Computed values

| crystal | symmetry | system | theory | remark | result | lab value |
|---|---|---|---|---|---|---|
| Mn4Rh4CuIr3Si4 | P-43m | - | HISS | - | net magnetic moment μ 1.20 μB/atom | - |
| YInHf2O7 | Imma | - | r2SCAN | doubtful: two programs disagree under PBEsol | hole effective mass m_h* harmonically averaged over directions 1.238 m_e | - |
| ZrSSe | - | isolated sheet | r2SCAN+rVV10 | - | computed minimum vertical band gap 1.419 eV | - |
| LiSc2BiO6 | R3 | -1.5% (0001) biaxial strain | BEEF-vdW | - | computed minimum vertical band gap 2.100 eV | - |
| CuSnCl3 | Pm | - | SOGGA | - | formation energy from the elements -0.75 eV atom⁻¹ | - |
| AgNCO | P-1 | - | SOGGA | doubtful: it includes the strain energy of another functional's geometry | energy relative to the Cmcm ordering -8.648 meV atom⁻¹ | - |
| α-MoB2 | P6/mmm | - | PBEsol | - | formation energy from the elements -0.34 eV atom⁻¹ | formation enthalpy -96.2 kJ/mol (hexagonal, 298 K) |
| ScCo2C | P6_222 | uniaxial [1-100] strain of +1.2% | r2SCAN | - | lattice parameter a 4.744 Å; lattice constant c 7.017 Å; mass per unit volume 6.418 g cm⁻³; average distance from each atom to its closest neighbor 2.050 Å; shortest Sc nearest-neighbour distance 2.616 Å; distance from Sc to its farthest first-shell neighbor 2.900 Å | - |
| Sc3Ga2N5 | I-4m2 | - | r2SCAN | - | computed bandgap energy 2.47 eV | - |
| NiIr2Cu5 | Pmmm | - | r2SCAN | - | atomic volume 12.3 Å³ per atom | - |
| rhombohedral BiFeO3 | R3c | +2% biaxial strain in the (11-20) plane | HISS | doubtful: the k-points may have missed a band edge, or a crossing of bands | computed bandgap energy 4.36 eV | - |
| Bi2FeAlO6 | P4/mmm | - | MS0 | - | mean density of states in a window of roughly ±0.2 eV centred on E_F 0.167 states/eV per atom; DOS spin polarization near E_F -99.57 %; highest spin moment of any atom 0.856 μB | - |